Simulation summary

the water-only wet step that hydrolyses the Si-O bond of SiF3-OSi(CH3)3 (silylated oxide or low-k film cluster model) (associative mechanism, in pure water, 3 extra water molecules treated explicitly) was studied in LC-ωPBE-D3(BJ)/SMD//B3LYP-D4 (remark: this method missed its lab check; no saddle was found, so a constrained structure stands in for it), where its ΔG of TS1 for Si-O bond formation at 25 °C with respect to the separate reactants equals 33.3 kJ mol⁻¹.

Within ωB97X-D3(BJ), the transition state of the gas-phase protolysis WH2Cp2 + (CH3)3CNH2 → WH((CH3)3CNH)Cp2 + H2 (singlet path) is found to have a W···H separation in the bond undergoing cleavage of 2.49 Å, a W-H Mayer bond order (breaking bond) of 0.72, a H···N separation in the bond undergoing cleavage of 1.06 Å, a H-N Mayer bond order (breaking bond) of 0.78, a r(W–N) for the bond being formed of 2.23 Å and a forming-bond W-N Mayer BO of 0.45.

C on N's site in wurtzite InN (P63mc) (neutral, 1 unpaired electron, 1e20 defects/cm³, averaged over directions) was studied in HSE06 (partly with r2SCAN force constants) + T-matrix and Boltzmann transport (remark: the same calculation in r2SCAN missed its lab check; leaves out scattering by the defect's spin or reorientation; rough, as its electronic state depends on the k-points), where its lattice thermal conductivity at 300 K with a boundary scattering length of 20 nm equals 10.5 W/(m·K), its lattice thermal conductivity at 300 K with a boundary scattering length of 100 nm equals 22.2 W/(m·K) and its lattice thermal conductivity at 300 K with a boundary scattering length of 1000 nm equals 35.5 W/(m·K).

S_i migration in IrO2 (iridium oxide) (P4_2/mnm) (S substitutional on an O site by kick-out in the ground state, highest saddle of [001] migration, S coordinated by 3 O + 2 Ir) was studied in r2SCAN meta-GGA, where its Bader charge on S equals 0.45 e and its volume of the S atom's Bader basin equals 12.0 Å3.

Within r2SCAN meta-GGA, Hf-doped Σ11 (113)[1-10] symmetric tilt grain boundary in fcc Ir (Γ = 1/0.86 atoms/nm²) (remark: not checked against measurements) is found to have a solute energy at the fracture surface, left in place after cleavage, relative to substitutional solution in bulk Ir (negative = segregates) of -0.26 eV.

Within RPBE on rescaled r2SCAN geometries, the Cl-F pair (both atoms off-center substitutionals on Ru sites) in Ru (ruthenium) (P6_3/mmc) (96 atoms in the defect-free supercell) (remark: not checked against measurements; may include binding to the vacancies beside the guests; the two sharing one site, which wasn't tried, may be lower; only an order of magnitude, with no vibrational entropy) is found to have a base-10 logarithm of the mass-action constant for pair formation at 100 °C (dilute solution, concentrations per host atom) of 18.4 and a base-10 logarithm of the mass-action constant for pair formation at 400 °C (dilute solution, concentrations per host atom) of 10.4.

Within r2SCAN+rVV10, polar Pca2₁ ZrO2 with cation-site fractions of 6.25% Y and 3.12% W (unstressed, one Zr29Y2WO64 special quasi-random structure, single-domain, long axis labelled 1, positive 3 along the polarization relative to the fluorite parent phase) (remark: not checked against measurements) is found to have a C11 of 353 GPa, a C22 of 373 GPa, a C33 of 362 GPa, a C23 of 121 GPa, a C13 of 104 GPa and a C12 of 137 GPa.

Within PW6B95-D3(BJ)//ωB97X-D3(BJ), the gas-phase abstraction Ru(dmbd)(CO)3 + O → Ru(CH3C(CH2)C(CH2)CH2)(CO)3 + OH (dmbd: 2,3-dimethylbutadiene) (remark: the same calculation in ωB97M-V missed its lab check on transition metals' reaction enthalpies) is found to have an enthalpy change from reactants to products at 298 K of -43.6 kJ mol⁻¹.

Within rev-vdW-DF2//r2SCAN+rVV10, the etch step CF4(g) → CF3 (on 1 Mg and 1 O) + F (on 1 Mg), with the surface's Mg-O parted (CF4 breaking its C-F bond) on bare MgO(100) (1.41 nm² cell) (remark: not checked against measurements) is found to have an energy change on adsorption of the intact reactant (negative if bound) of -0.18 eV and an E_rxn (product minus isolated reactants) of -0.47 eV.

Within one-shot HSE06 on r2SCAN+rVV10 orbitals and geometries, a T-phase (P42/nmc) HfO2 (101) film with 6 layers of metal ions and vacuum on both sides (indexed on a 3.6 × 3.6 × 5.2 Å cell, with 2 H2O taken up on each face, doped with 1 Si for Hf per 45 Å² cell, dopants in the middle layers) (remark: not checked against measurements) is found to have a dissolution energy of SiO2 (α-cristobalite) with formation of monoclinic HfO2 of 1.144 eV per Si.

Within r2SCAN molecular dynamics, the Te knock-on in Sb2Te3 (antimony telluride) (tetradymite structure, primary knock-on with 6 Sb bonds, 140 atoms at 0 K, r2SCAN+rVV10 cell, initial momentum along [0.66 -1 0.34 -0.02], 48° from the nearest bonded neighbour, 0.9 Å impact parameter on the Te atom 4.2 Å ahead) (remark: not checked against measurements) is found to have a threshold displacement energy for any permanent damage of 15.0 eV and an Ed (Frenkel defect, not necessarily of the primary knock-on atom) of 15.0 eV.

Cr diffusion via vacancies in AlTi2N (P6_3/mmc) (substituting for Al, as a complex with a vacant Al site) was studied in r2SCAN meta-GGA, where its m_Cr at the TS equals 3.32 Bohr magnetons, its transition-state relaxation volume equals 2.9 Å3, its shortest Cr–Ti separation in the transition-state geometry equals 2.82 Å and its shortest Cr–Al separation in the transition-state geometry equals 2.90 Å.